DFT results

Task: estimate the DFT-r2SCAN result for V10Si6P (P-31m, trigonal).
Answer: number of 3d electrons per vanadium atom in filled states 4.1, barycentre of the filled part of the V 3d band referenced to the Fermi energy -2.21 eV, number of 3p electrons per silicon atom in filled states 3.0, barycentre of the filled part of the Si 3p band referenced to the Fermi energy -3.95 eV, number of 3p electrons per phosphorus atom in filled states 3.5 and barycentre of the filled part of the P 3p band referenced to the Fermi energy -5.07 eV

Task: estimate the DFT-r2SCAN result for ZrMg4Sc5 (P4/mmm, tetragonal).
Answer: electric field gradient Vzz at Zr 2.52 ×10²¹ V/m², Zr quadrupolar asymmetry parameter ηQ 0.00, magnitude of the Zr quadrupole coupling constant 10.7 MHz and highest Zr NQR frequency 3.21 MHz

Q: What does DFT-r2SCAN give for Zn2(SeO4)(TeO3) (P21)?
A: The elastic stiffness constant C11 is 121 GPa, the elastic stiffness constant C12 is 34.6 GPa, the elastic stiffness constant C13 is 42.9 GPa, the elastic stiffness constant C22 is 68.9 GPa, the elastic stiffness constant C23 is 30.0 GPa and the elastic stiffness constant C33 is 84.5 GPa.

Task: estimate the DFT-r2SCAN result for Ga4InPd3Sr2 (P-4m2, tetragonal).
Answer: E_form -0.67 eV/atom